Computed values

Calculations on ZnHg3P8 (C2/m) (-0.75% biaxial strain in the (100) plane) with MS-PBEl yield a density of states N(E) averaged over approximately EF ± 0.4 eV of 0.164 states/eV per atom.

With SevenNet-l3i5 (machine-learned potential), we obtain for CsKUBr6 (F-43m) (+1.5% biaxial strain in the (111) plane, other dimensions held) an E_strained − E_unstrained of 1.165 meV per atom and a half-trace of the in-plane stress tensor (compression negative) of 0.297 GPa.